Computed values

Formula & Symmetry & Method & Result \\
\hline
MgSeO3 (magnesium selenite) & Pnma & r2SCAN & effective hole mass along the crystallographic c axis 1.1 m_e; hole effective mass along the b axis 1.3 m_e; hole effective mass along [100] 6.6 m_e \\
K4Sn3Se8 & Ccce & r2SCAN+rVV10 shifted to the HSE06 gap & theoretical offset of the absorption onset above the band gap 0.12 eV; direct optical absorption onset E_onset at 10 μm⁻¹ 3.00 eV; direct contribution to the absorption coefficient at 589 nm 0.00 per μm; limiting efficiency of a 0.5-micrometre-thick solar cell based on the direct absorption spectrum 11.4 % \\
CaEu2MoO6 & P21/c & r2SCAN & theoretical band gap E_g 0.00 eV \\
Pb2FePaO8 & Cmmm & r2SCAN shifted to the HSE06 gap & refractive index for 589 nm light polarised parallel to the a-axis 2.32; b-axis refractive index at 589 nm 2.53; refractive index along the c axis at 589 nm 2.47 \\